Computed values

| Compound | Case | Functional | Remark | Reorganization energy in charge state +2, from the optimized geometry of charge state +1 [eV] | Dimensionless Huang–Rhys coupling constant S for the defect relaxing in charge state +2 from its charge +1 geometry | Effective phonon energy ħΩ in charge state +2, along the +2/+1 configuration coordinate [meV] | Reorganization energy in charge state +1, from the optimized geometry of charge state +2 [eV] | Dimensionless Huang–Rhys coupling constant S for the defect relaxing in charge state +1 from its charge +2 geometry | Effective phonon energy ħΩ in charge state +1, along the +2/+1 configuration coordinate [meV] |
|---|---|---|---|---|---|---|---|---|---|
| m-HfO2 | Hg dopant on a Hf site (HgHf), net spin 0 μB at charge +2 and 1 μB at charge +1 | DD-r2SCAN | such values missed their lab check | 1.10 | 35 | 26 | 1.25 | 43 | 24 |
| low quartz (SiO2) | oxygen–silicon divacancy (VO–VSi), net spin 0 μB at charge +2 and 1 μB at charge +1, in a metastable form at charge +1 | DD-r2SCAN | one charge is never the lowest (negative U); such values missed their lab check | 2.21 | 56 | 35 | 2.96 | 56 | 50 |